[rev-vdW-DF2//r²SCAN+rVV10] TiN(111) surface with 1 ML of NH at the lattice positions of the next N layer, reaction Mo(CO)6 → Mo(CO)5* + CO, 0.93 nm² cell (remark: r2SCAN+rVV10 missed its lab check on barriers; a lower path may exist): activation barrier (from the adsorbed state) = 1.30 eV, transition-state energy (relative to the separated reactants) = 0.93 eV